Computed values

Crystal	Space group	Functional	Result
orthorhombic AcZn2AlSi	Imm2, #44	r²SCAN	electric field gradient Vzz at Si 0.66 ×10²¹ V/m²; asymmetry parameter of the electric field gradient at Si 0.23
rhombohedral KBi2SbO6	R3, #146	r²SCAN	electric field gradient Vzz at K 2.84 ×10²¹ V/m²; asymmetry parameter of the electric field gradient at K 0.00; K NQCC (absolute value) 4.14 MHz; max. NQR freq. (K) 2.07 MHz; electric field gradient Vzz at Sb 1.82 ×10²¹ V/m²; asymmetry parameter of the electric field gradient at Sb 0.00